Simulation summary

compound  functional  remark  shortest distance to an Cr atom at the most stable adsorption site [Å]  perpendicular height over the clean surface's highest atom, in the most favorable site [Å]  Bader charge at the most stable site [e]  size of the adatom's Hirshfeld spin moment at its lowest-energy binding site [μ_B]
single Co adatom on Mo(110) with 0.25 ML Cr substituted into the top layer  DFT-PBEsol  the program warned about an electronic state; functionals disagree on its spin; the added element's arrangement is assumed  2.12  1.49  -0.40  0.67